Calculated properties

gaseous YCp2, name: bis(cyclopentadienyl)yttrium; ωB97X-D3(BJ); shortest Y-C distance (center to ligand): 2.606 Å; longest Y-C distance (center to ligand): 2.619 Å; Cp-Y-Cp angle: 136 degrees
gaseous YCp2(iBu); PBE0-D3(BJ); shortest Y-C distance (centre to ligand): 2.367 Å; longest Y-C distance (centre to ligand): 2.636 Å; intrinsic atomic orbital charge on the central Y: 1.20 e; Bader charge on the central Y: 1.92 e